Simulation summary

[LDA+U] InCoF₆ (indium cobalt fluoride) (space group R-3, rhombohedral), neutral Co antisite on the In site, supercell of 32 atoms (remark: doubtful: the cell's symmetry or starting geometry may have kept it from a lower structure): spin polarization near the Fermi level = -94.54 %
[r2SCAN+rVV10] CaCoSb₂ (calcium cobalt antimonide) (space group P4/nmm, tetragonal), Au atom occupying a Co lattice site, 1 in every 8 substituted: spin polarization near the Fermi level = -6.06 %, maximum spin magnetic moment on a single atom = 1.455 μB